- ZrF4 (C2/c): r2SCAN ΔE(VB1–VB2) 0.00 eV